Simulation summary

- tetragonal Ir2RhFe (I4/mmm): r²SCAN N(EF) 0.71 per eV per atom
- orthorhombic Ru2Sm3Ge2 (Pbcm): r²SCAN N(EF) 0.34 per eV per atom
- rhombohedral SnGa12Mg6 (R-3): r²SCAN N(EF) 0.37 per eV per atom
- hexagonal SnRhZr (P-62c): r²SCAN N(EF) 0.40 per eV per atom
- tetragonal Bi2Hf (I4/mcm): r²SCAN+rVV10 N(EF) 0.25 per eV per atom
- monoclinic CdTlK2Br6 (P21/c): r²SCAN+rVV10 N(EF) 0.38 per eV per atom
- InGa9Sn2 (P4/mmm): r²SCAN N(EF) 0.36 per eV per atom
- tetragonal RhZr4Si (I422): r²SCAN N(EF) 0.74 per eV per atom
- monoclinic Nb2Ti2Hf (P21/m): r²SCAN N(EF) 0.93 per eV per atom
- orthorhombic In4Pd2YCa (Amm2): r²SCAN N(EF) 0.43 per eV per atom
- B2 TlY: r²SCAN N(EF) 0.69 per eV per atom
- tetragonal V2Ba2O5 (P4/mmm): r²SCAN+U N(EF) 0.28 per eV per atom
- tetragonal Ir2NiTa (P4/mmm): r²SCAN N(EF) 0.34 per eV per atom
- monoclinic MoV3Se8 (Pm): r²SCAN+rVV10 N(EF) 0.12 per eV per atom
- orthorhombic Pt5Pd2Si3 (Cmc21): r²SCAN N(EF) 0.38 per eV per atom
- orthorhombic In6Pt5Sr3 (Pmmn): r²SCAN N(EF) 0.50 per eV per atom
- cubic BiBa4Te3 (Pm-3m): r²SCAN+rVV10 N(EF) 0.39 per eV per atom
- V3IrPt2 (Imma): r²SCAN N(EF) 0.59 per eV per atom
- rhombohedral Cu2Mg7Ca3 (R-3m): r²SCAN N(EF) 0.58 per eV per atom
- hexagonal Mn3Hf2Ge (P63/mmc): r²SCAN N(EF) 0.47 per eV per atom
- trigonal IrInBiO6 (P-31c): r²SCAN N(EF) 0.041 per eV per atom
- orthorhombic AlFe2Y6 (Immm): r²SCAN N(EF) 0.72 per eV per atom
- trigonal GaZnCuF6 (P-31c): r²SCAN N(EF) 0.048 per eV per atom
- trigonal PuBr2 (P-3m1): r²SCAN+rVV10 N(EF) 0.41 per eV per atom